DFT results

tetragonal TiScN2 in I4_1/amd, No. 141 by DFT-r2SCAN → compression modulus 253 GPa
cubic IrRhSc2 in Fm-3m, No. 225 by DFT-r2SCAN → compression modulus 166 GPa
RaMnO3 in P63/mmc by DFT-r2SCAN → compression modulus 91 GPa
tetragonal Fe2Mn3As2S in I4/mmm, No. 139 by DFT-r2SCAN → compression modulus 91 GPa
cubic Ni3Hf in Pm-3m, No. 221 by DFT-r2SCAN → compression modulus 198 GPa
TlCuO in C2/c by r2SCAN+U → compression modulus 22 GPa
tetragonal Ga2MnGeN4 in I-42m, No. 121 by r2SCAN+rVV10 → compression modulus 187 GPa
tetragonal AgBaN in P4_2/mmc, No. 131 by r2SCAN+rVV10 → compression modulus 69 GPa